Calculations on a regular Si-O bond near the interface of SiO2 on the polar faces of 4H-SiC (1.7 Å into the amorphous SiO2 from interface 1, the Si face, (0001), of 4H-SiC against SiO2, total charge 0, reaction: Si-O + H2 → Si-H + H-O) with r2SCAN+rVV10 (remark: one path at one site in one model; not checked against measurements) yield a forward barrier of 3.02 eV, a reverse barrier of 1.11 eV and a reaction energy (final less initial state) of 1.91 eV.